| crystal | symmetry | theory | minimum distance from Pd to its nearest neighbors [Å] | longest center-to-vertex distance in the Pd coordination polyhedron [Å] |
|---|---|---|---|---|
| monoclinic Ga4Pd2Cu2Y3 | Cm | r2SCAN | 2.557 | 3.098 |
| Fe5Co3NiPd | Cm | PBEsol | 2.474 | 2.830 |